Computed values

- SrTiO3–CaHfO3 perovskite superlattice with (111) orientation, 3 and 1 cation planes in turn, stress-free, space group R3: r²SCAN+rVV10 (remark: not checked against measurements) mean Hf–X distance (X = bonded atom) 2.057 Å, minimum Hf bond distance d_min 2.035 Å, effective coordination number (ECN) of hafnium 6, Δr_max(Hf) from the ideal site 0.09 Å, Δr_max(O) from the ideal site 0.42 Å
- brookite TiO2 with 2 Hf for Ti in 8 formula units, one quasi-random cell, stress-free, space group Pc: r²SCAN+rVV10 (remark: not checked against measurements; the brookite cell's phonons weren't tested) mean Hf–X distance (X = bonded atom) 2.061 Å, effective coordination number (ECN) of hafnium 5.9, mean Ti–X distance (X = bonded atom) 1.945 Å, effective coordination number (ECN) of titanium 5.6
- the 180° domain wall on (010) in polar orthorhombic (Pca21) Hf0.500Zr0.500O2, with the tetragonal pattern kept and the polar layers in register, one random arrangement of 216 sites: r²SCAN+rVV10 average bond length of Hf in the domain interior 2.145 Å, average bond length of Zr in the domain interior 2.158 Å, average bond length of Hf at the domain wall 2.162 Å, average bond length of Zr at the domain wall 2.177 Å
- the 180° domain wall on (100) in polar orthorhombic (Pca21) Hf0.5Zr0.5O2, with the tetragonal pattern kept and the polar layers in register, cations ordered in planes that alternate along a: r²SCAN+rVV10 average bond length of Hf in the domain interior 2.144 Å, average bond length of Zr in the domain interior 2.159 Å, average bond length of Hf at the domain wall 2.140 Å, average bond length of Zr at the domain wall 2.154 Å, average Zr bond length at the saddle point of domain-wall motion 2.160 Å, average Hf bond length at the saddle point of domain-wall motion 2.158 Å
- 180° (010) wall between ferroelectric domains of Pca21 orthorhombic Hf0.821Y0.089Nb0.089O2, tetragonal distortion pattern reversed across the wall, polar layers aligned, Pbca-like at the wall, single random configuration of 168 sites: r²SCAN+rVV10 average bond length of Hf in the domain interior 2.147 Å, average bond length of Y in the domain interior 2.274 Å, average bond length of Nb in the domain interior 2.071 Å, average bond length of Hf at the domain wall 2.145 Å
- anatase-based superlattice with TiO2 and HfO2 layers parallel to the (100) plane, (m, n) = (1, 1) cation layers, stress σ = 0, space group P21/m: r²SCAN+rVV10 (remark: not checked against measurements) mean Hf–X distance (X = bonded atom) 2.058 Å, minimum Hf bond distance d_min 2.019 Å, effective coordination number (ECN) of hafnium 5.9, Δr_max(Hf) from the ideal site 0.14 Å, mean Ti–X distance (X = bonded atom) 1.950 Å, minimum Ti bond distance d_min 1.846 Å
- the 180° domain wall on (110) in polar orthorhombic (Pca21) Hf0.75Zr0.25O2, with the tetragonal pattern kept and the polar layers in register, cations ordered with one Zr in each 12-atom cell: r²SCAN+rVV10 average bond length of Hf in the domain interior 2.144 Å, average bond length of Zr in the domain interior 2.159 Å, average bond length of Hf at the domain wall 2.162 Å, average bond length of Zr at the domain wall 2.220 Å, average Zr bond length at the saddle point of domain-wall motion 2.208 Å, average Hf bond length at the saddle point of domain-wall motion 2.184 Å
- 180° (110) wall between ferroelectric domains of Pca21 orthorhombic HfO2, with the tetragonal pattern kept and the polar layers in register: r²SCAN+rVV10 average bond length of Hf in the domain interior 2.143 Å, average bond length of Hf at the domain wall 2.169 Å, average Hf bond length at the saddle point of domain-wall motion 2.187 Å
- 180° (100) wall between ferroelectric domains of Pca21 orthorhombic Hf0.75Ce0.25O2, with the tetragonal pattern kept and the polar layers shifted by half a cell, cations ordered with one Ce in each 12-atom cell: r²SCAN+rVV10 average bond length of Hf in the domain interior 2.151 Å, average bond length of Ce in the domain interior 2.299 Å, average bond length of Hf at the domain wall 2.161 Å, average bond length of Ce at the domain wall 2.353 Å, average Ce bond length at the saddle point of domain-wall motion 2.324 Å, average Hf bond length at the saddle point of domain-wall motion 2.198 Å
- 180° (010) wall between ferroelectric domains of Pca21 orthorhombic Hf0.750Ce0.250O2, no phase flip of the tetragonal pattern, polar layers coincident across the wall, a single random decoration of 216 lattice sites: r²SCAN+rVV10 average bond length of Hf in the domain interior 2.156 Å, average bond length of Ce in the domain interior 2.311 Å, average bond length of Hf at the domain wall 2.166 Å, average bond length of Ce at the domain wall 2.330 Å
- 180° (010) wall between ferroelectric domains of Pca21 orthorhombic Hf0.750Zr0.250O2, no phase flip of the tetragonal pattern, polar layers coincident across the wall, a single random decoration of 216 lattice sites: r²SCAN+rVV10 average bond length of Hf in the domain interior 2.144 Å, average bond length of Zr in the domain interior 2.157 Å, average bond length of Hf at the domain wall 2.161 Å, average bond length of Zr at the domain wall 2.176 Å